Calculated properties

PBE0-D3(BJ)/SMD//B3LYP-D4 run on Si–C cleavage reaction of Si(OH)3-CH2CH2SiH3 (a cluster modeling SiC or SiCO) with HF in water, 3 further explicit waters, etchant at 1 mol/L, a second alternative to the lowest path found, dissociative path (remark: this method missed its lab check) finished: Gibbs energy barrier at 25 °C (largest rise from the reactants or any minimum reached first) = 172.6 kJ/mol
LC-ωPBE-D3(BJ)/SMD//B3LYP-D4 run on the aqueous cleavage of the Si-O bond of Si(CH3)2(OH)-OSiH3 (a cluster model of a low-k organosilicate) by HF, 3 further explicit waters, etchant at 1 mol/L, an alternative to the lowest path found, associative path (remark: this method missed its lab check) finished: Gibbs energy barrier at 25 °C (largest rise from the reactants or any minimum reached first) = 84.9 kJ/mol
ωB97M-V/SMD//B3LYP-D4 run on peracetic acid-mediated oxidation of the Ge–H bond of Ge(SiH3)F2-H (a molecular model of SiGe) in water, stepwise oxidative pathway, 1 M etchant, 3 added explicit waters (remark: this method missed its lab check; probably too high, as this functional overestimates saddles with a long O-O bond; ωB97M-V's barriers for Ge and SiGe are far above those from measured etch rates) finished: Gibbs energy barrier at 25 °C (largest rise from the reactants or any minimum reached first) = 131.5 kJ/mol, log10 of the Eyring rate per bond in s⁻¹ (25 °C, 1 mol/L of etchant) = -10.2, log10 of the second-order Eyring rate constant per bond in L mol⁻¹ s⁻¹ (25 °C, dilute limit) = -10.2
ωB97M-V/C-PCM//B3LYP-D4 run on Si–Si bond cleavage in the silicon cluster model SiH3-SiH3 by H2F3⁻ in aqueous solution, 3 additional explicit H₂O, etchant at 1 mol L⁻¹, associative reaction path (remark: this method missed its lab check) finished: Gibbs energy barrier at 25 °C (largest rise from the reactants or any minimum reached first) = 98.6 kJ/mol, log10 of the Eyring rate per bond in s⁻¹ (25 °C, 1 mol/L of etchant) = -4.5
ωB97M-V/SMD//B3LYP-D4 run on the aqueous cleavage of the Sn-O bond of Sn(OH)2F-OSn(OH)3 (a cluster model of SnO2) by F⁻, 3 further explicit waters, etchant at 1 mol/L, a path on which the metal first binds the new group (remark: this method missed its lab check; the metal has fewer neighbors than in many solids, so may react far more easily than its film; the metal may hold too few waters; ωB97M-V's barriers on metals are below measured ones; forms with a further bridge, which can be much lower, were left out) finished: Gibbs energy barrier at 25 °C (largest rise from the reactants or any minimum reached first) = 51.9 kJ/mol, log10 of the Eyring rate per bond in s⁻¹ (25 °C, 1 mol/L of etchant) = 3.7
ωB97M-V/SMD//B3LYP-D4 run on aqueous Y-O scission with HF2⁻ as the etching species (Y(OH)2(H2O)-OY(OH)2(H2O) cluster for Y2O3), explicit solvation by 3 extra H2O, etchant conc. 1 M, alternate mechanism to the lowest found, via initial addition of the new ligand to the metal (remark: this method missed its lab check; the metal has fewer neighbors than in many solids, so may react far more easily than its film; the metal may hold too few waters; ωB97M-V's barriers on metals are below measured ones; forms with a further bridge, which can be much lower, were left out) finished: Gibbs energy barrier at 25 °C (largest rise from the reactants or any minimum reached first) = 50.1 kJ/mol
LC-ωPBE-D3(BJ)/SMD//B3LYP-D4 run on the aqueous cleavage of the Si-O bond of Si(OSiH3)2(CH3)-OSiH3 (a cluster model of a low-k organosilicate) by HF with HCl, 3 further explicit waters, etchant at 1 mol/L, its parts already together, an alternative to the lowest path found, associative path (remark: this method missed its lab check) finished: Gibbs energy barrier at 25 °C (largest rise from the reactants or any minimum reached first) = 86.1 kJ/mol
ωB97M-V/C-PCM//B3LYP-D4 run on aqueous-phase HF2⁻ attack cleaving the Si–O linkage of a SiF3-OB(OH)2 cluster representing borosilicate glass, with 3 extra explicit solvent waters and 1 molar etchant, a second alternative (associative) to the lowest-lying pathway found (remark: this method missed its lab check; rough, as a constrained structure stands in for a saddle) finished: Gibbs energy barrier at 25 °C (largest rise from the reactants or any minimum reached first) = 22.6 kJ/mol
PBE0-D3(BJ)/SMD//B3LYP-D4 run on aqueous cleavage of the Si-O bond of Si(OH)-O at a corner of the prism Si6O9, on the edge between its two triangles, whose other corners bear H (a cluster model of SiO2) by H3PO4, 3 additional explicit H₂O, etchant at 1 mol L⁻¹, associative reaction path (remark: this method missed its lab check) finished: Gibbs energy barrier at 25 °C (largest rise from the reactants or any minimum reached first) = 84.4 kJ/mol, log10 of the Eyring rate per bond in s⁻¹ (25 °C, 1 mol/L of etchant) = -2.0
r²SCAN-D4/SMD//B3LYP-D4 run on the aqueous cleavage of the Ge-O bond of GeH3-OH by HF with H3O⁺, 3 further explicit waters, etchant at 1 mol/L, its parts already together, associative path (remark: this method missed its lab check; rough, as its top isn't a saddle) finished: Gibbs energy barrier at 25 °C (largest rise from the reactants or any minimum reached first) = 15.7 kJ/mol, log10 of the Eyring rate per bond in s⁻¹ (25 °C, 1 mol/L of preassociated etchant) = 10.0
LC-ωPBE-D3(BJ)/SMD//B3LYP-D4 run on splitting of the B–O bond of BF2-OSi(OH)3 (a molecular model of borosilicate glass) on reaction with HF in water, 3 additional explicit H₂O, etchant at 1 mol L⁻¹, associative reaction path (remark: this method missed its lab check; rough, as its top isn't a saddle) finished: Gibbs energy barrier at 25 °C (largest rise from the reactants or any minimum reached first) = 93.1 kJ/mol, log10 of the Eyring rate per bond in s⁻¹ (25 °C, 1 mol/L of etchant) = -3.5
LC-ωPBE-D3(BJ)/SMD//B3LYP-D4 run on cleavage of the Si–N bond of the silicon nitride cluster model Si(NH2)2(OH)-N(SiH3)2 by HF in aqueous solution, 3 added explicit waters, c(etchant) = 1 mol/L, associative path instead of the lowest path located (remark: this method missed its lab check; ωB97M-V's Si-N barriers are far below those from measured etch rates) finished: Gibbs energy barrier at 25 °C (largest rise from the reactants or any minimum reached first) = 87.6 kJ/mol
r²SCAN-D4/SMD//B3LYP-D4 run on aqueous cleavage of the Si-Si bond of SiH(OH)-SiH2 in the ring SiH(OH)(SiH2)3 (a cluster model of amorphous silicon) by water, microsolvated by 3 additional waters, in pure water, direct adduct-free channel (remark: this method missed its lab check) finished: Gibbs energy barrier at 25 °C (largest rise from the reactants or any minimum reached first) = 61.7 kJ/mol, log10 of the Eyring rate per bond in s⁻¹ (25 °C, in pure water) = 2.0
ωB97M-V/SMD//B3LYP-D4 run on aqueous Si-O scission with HF2⁻ as the etching species (SiF3-OSi(OSiH3)3 cluster for SiO2), 3 additional explicit H₂O, etchant at 1 mol L⁻¹, associative reaction path (remark: this method missed its lab check; rough, as its top isn't a saddle) finished: Gibbs energy barrier at 25 °C (largest rise from the reactants or any minimum reached first) = 24.1 kJ/mol, log10 of the Eyring rate per bond in s⁻¹ (25 °C, 1 mol/L of etchant) = 8.6, log10 of the second-order Eyring rate constant per bond in L mol⁻¹ s⁻¹ (25 °C, dilute limit) = 8.6
r²SCAN-D4/SMD//B3LYP-D4 run on the aqueous cleavage of the Si-N bond of Si(NHSiH3)3-NH2 (a cluster model of silicon nitride) by water (helped by H2PO4⁻), 3 further explicit waters, etchant at 1 mol/L, an alternative to the lowest path found, associative path (remark: this method missed its lab check; ωB97M-V's Si-N barriers are far below those from measured etch rates) finished: Gibbs energy barrier at 25 °C (largest rise from the reactants or any minimum reached first) = 63.1 kJ/mol
PBE0-D3(BJ)/SMD//B3LYP-D4 run on the aqueous cleavage of the In-O bond of In(OH)2(H2O)-OIn(OH)2(H2O) (a cluster model of In2O3) by acetic acid, 3 further explicit waters, etchant at 1 mol/L, a path on which the metal first binds the new group (remark: this method missed its lab check; the metal has fewer neighbors than in many solids, so may react far more easily than its film; the metal may hold too few waters; ωB97M-V's barriers on metals are below measured ones; forms with a further bridge, which can be much lower, were left out) finished: Gibbs energy barrier at 25 °C (largest rise from the reactants or any minimum reached first, even off the path) = 39.7 kJ/mol, log10 of the Eyring rate per bond in s⁻¹ (25 °C, 1 mol/L of etchant) = 5.8